Simulation summary

ScIr2Co (space group P4/mmm) was studied in PBEsol+SOC, where its net magnetization equals 0.16 Bohr magnetons per atom.

Within vdW-DF, orthorhombic TaCo₆Ti₅ (space group Cmmm, no. 65) is found to have a net magnetization of 0.49 Bohr magnetons per atom.

monoclinic CoNi₃In₂ (space group Cm, no. 8) was studied in r2SCAN, where its net magnetization equals 0.32 Bohr magnetons per atom.

Within TASK, ReCl6 (space group P-31m) is found to have a net magnetization of 0.14 Bohr magnetons per atom.